Q: What does a mean-field microkinetic model on optB88-vdW//rev-vdW-DF2 (worse than guessing on published processes) give for Co thermal ALD on the Co(0001) surface with Co(acac)2 as the precursor and HCHO as the co-reactant (doses: 10 Pa for 2 s then 100 Pa for 10 s, with 5 s purges, acac: acetylacetonate) (remark: this model missed its lab check; the model has no sink for the precursor's carbon, so any that stays limits growth; saturation is unsure, as dense layers rebuild the surface; self-limited growth, with solid C favoured)?
A: The net growth per cycle (GPC) of Co at 200 °C is 0.24 atoms/nm² and the net growth per cycle (GPC) of Co at 400 °C is 0.40 atoms/nm².